Compound  Symmetry  System  Theory  Remark  Result  experiment
corundum (aluminum(III) oxide)  -  (0001)-oriented surface, d_slab = 8.7 Å  r²SCAN+D4  -  E_vac − E_VBM 7.01 eV  -
CsCl-type PdAl  -  neutral palladium monovacancy (V_Pd), cell size N_atoms = 32  PBEsol  -  density of electronic states g(E) within roughly 0.4 eV on either side of the Fermi level 0.325 states/eV per atom  -
trigonal AlGa₃In₂As₆  P3m1  neutral gallium antisite on the arsenic site (Ga_As) (site 4 of 6), cell size N_atoms = 36  PBEsol  doubtful: the moment doesn't fit the electron count, so bands are partly filled on this k-mesh  net spin magnetic moment per cell 0.875 Bohr magnetons; largest atomic spin magnetic moment 0.083 Bohr magnetons  -
monoclinic Pt₄SiGe₃  Pm  platinum-site silver (Ag_Pt) (site 3 of 4), with 25% silver  TPSS  -  density of electronic states g(E) within roughly 0.4 eV on either side of the Fermi level 0.326 states/eV per atom  -
Fe2Co3Ga  P4/mmm  -  PBE  -  average volume per atom 11.7 A^3/atom  -
trigonal Zn₃Hg₂CdSe₃Te₃  P31m  -  Stillinger-Weber (force field)  -  v_t (polycrystal) 1.769 km s⁻¹; Debye characteristic temperature from elastic data 195.2 K  -
tetragonal Cr₂Nb₂CN  P4mm  -  SevenNet-l3i5 (machine-learned potential)  -  minimum optical phonon frequency ω_min at the Γ point (imaginary modes negative) -62.57 cm^-1  -
Fe2P-type FeMnP  -  -  MACE-MPA-0 (machine-learned potential)  doubtful: it relaxed to a cell whose proportions differ from the given one's by over 8%  ΔH_f -0.59 eV atom⁻¹  -
wurtzite InN  P63mc  -  PBEsol  -  cell length a 3.537 Å; unit-cell edge length c 5.714 Å  a = 3.548 Å (hexagonal, unstrained)
orthorhombic W₃GeSi₅ (010) surface  Fmm2  d_slab = 20.5 Å  r²SCAN+SOC  -  density of electronic states g(E) within roughly 0.2 eV on either side of the Fermi level 0.291 states/eV per atom  -
D019 WCo3  P63/mmc  neutral B interstitial, 24-atom cell, W-rich  MACE-MPA-0 (machine-learned potential)  -  formation energy E_f 0.83 eV  -
2H-plumbous iodide  -  neutral copper interstitial defect (Cuᵢ), -3% biaxial (0001) strain, 27-atom supercell, Pb-rich conditions  MACE-MPA-0 (machine-learned potential)  doubtful: it includes the strain energy of another functional's geometry  formation energy E_f 1.26 eV  -